Simulation summary

barium iodate (C2/c, No. 15) by DFT-PBE => average volume per atom 20 Å³/atom
La₃BN₄ (Pnma, No. 62) by r2SCANh => average volume per atom 15 Å³/atom
Ag2PdBr6 (C2/m) by r2SCAN+rVV10 => average volume per atom 26 Å³/atom
NaBa₂ThAs₃ (Cc, No. 9) by r2SCAN+rVV10 => average volume per atom 30 Å³/atom
CsLuZn₃Se₅ (R3m, No. 160) by DFT-r2SCAN => average volume per atom 26 Å³/atom
FeCo₃ (Pm3̄m, No. 221) by DFT-PBE => average volume per atom 11 Å³/atom
PdSiBr8 (P-1) by r2SCAN+rVV10 => average volume per atom 30 Å³/atom
Pb2YbCl6 (P21/m), no spin by DFT-r2SCAN => average volume per atom 30 Å³/atom
W₉P (P4/nmm, No. 129) by DFT-PBE => average volume per atom 16 Å³/atom
NaCd2Sb5O14 (C2) by DFT-r2SCAN => average volume per atom 13 Å³/atom
EuH₂B₂O₃ (P321, No. 150) by DFT-r2SCAN => average volume per atom 9 Å³/atom
Na₂SnTaN₃ (P6₃mc, No. 186) by DFT-r2SCAN => average volume per atom 14 Å³/atom